Simulation summary

At the r2SCAN+rVV10 level, orthorhombic Sr3CaAs2N (Immm, #71) shows a formation energy per atom of -1.2 eV atom⁻¹. According to r2SCAN, orthorhombic LaFe2C2 (Fddd, #70) (remark: With all its spins parallel, the crystal lies 2.3 meV per spin above this order in r2SCAN, which is far less than in the model. So its spins don't follow the model, and none of these values can be relied on) has a Néel point of 219 K, a TMF of 302 K, an asymptotic Curie temperature of -488 K, an energy span of the magnon dispersion of 218 meV, a spin-wave velocity along the fastest direction of 93 km s⁻¹ and a slowest spin-wave velocity vsw of 57 km s⁻¹.